La$_2$Cu$_2$O$_5$ (space group Pbam); rev-vdW-DF2; density of states within about 0.4 eV of the Fermi level 0.247 states/eV per atom
TiCuAl$_5$ (space group R3m), zirconium on the titanium site, 1 in 4; GGA-PBEsol; substitution energy 0.10 eV